Computed values

scheelite-type lead tungsten oxide, (112) surface plane
functional: r2SCAN meta-GGA
surface energy: 0.39 J/m²

Na2NbI6 (R-3)
functional: r2SCAN+rVV10
density: 4.55 g/cm³
energy above competing phases: 35 meV/atom
cohesive energy: 2.91 eV/atom

CaVO2 (R-3m), start: r²SCAN
functional: spin-polarised G0W0@r2SCAN (with PBEsol+U's spin-orbit coupling added)
band gap by G0W0 from r2SCAN with spin-orbit coupling: 2.87 eV
splitting of the conduction edge between the spins by G0W0 from r2SCAN with spin-orbit coupling: 0.00 eV
margin from the conduction edge up to the lowest empty d level by G0W0 from r2SCAN with spin-orbit coupling: 0.06 eV

NiIrGe2 (P2_1/c), (010) surface plane, sites: 2
functional: RPA, on RPBE's structures
adsorption energy of H in the RPA: -0.30 eV

YBiSe3 (R3m)
functional: HSE06 with spin-orbit coupling
calculated band gap: 0.71 eV

InGa6Sb29 (P3m1)
functional: r2SCAN+rVV10
volume: 29.6 Å³ per atom

TmAgS2 (Pnma)
functional: r2SCAN meta-GGA
volume: 21.9 Å³ per atom

tetragonal caesium azide (I4/mcm), (102) surface plane
functional: r2SCAN+rVV10
surface energy: 0.25 J/m²

SrThPd6 (P4/mmm)
functional: r2SCAN meta-GGA
net moment: 0.00 μB per atom

Na2IrB (Immm)
functional: r2SCAN meta-GGA
density: 5.26 g/cm³
energy above competing phases: 540 meV/atom
cohesive energy: 3.57 eV/atom
states at Fermi level: 0.35 per eV per atom

TlV3O6 (P2_1/m), (001) surface plane
functional: r2SCAN meta-GGA
surface energy: 0.10 J/m²

potassium bismuthate (KBiO3) (R-3c)
functional: r2SCAN meta-GGA
volume: 14.6 Å³ per atom